Simulation summary

* TaAu (P4/nmm), 2 + 2 superlattice: SCAN mean density of states in a window of roughly ±0.4 eV centred on EF 0.747 states/eV per atom
* Zr2Si3C5 (Imm2): GGA-PBEsol mean density of states in a window of roughly ±0.2 eV centred on EF 0.111 states/eV per atom, Hill shear modulus 116.2 GPa, Hill Young's modulus EH 291.7 GPa, Poisson's ratio from the Hill-averaged bulk and shear moduli 0.255, longitudinal acoustic velocity (polycrystalline average) 8.608 km/s, S-wave velocity of the polycrystalline material 4.938 km/s
* Sn2HgO2Cl2 (C2/m): GGA-PBEsol cell volume per atom 21.3 A^3/atom
* Ga4N3P (P3m1): r²SCAN lattice constant a 3.336 Å, cell parameter along the c axis 11.06 Å, mass per unit volume 5.483 g/cm^3, mean nearest-neighbour distance 1.994 Å